Simulation summary

rutile germanium oxide (P42/mnm), Ge-site Gd by DFT-r2SCAN → N_unpaired (excluding 4f, q = 0) 1, N_unpaired (excluding 4f, q = -1) 0.0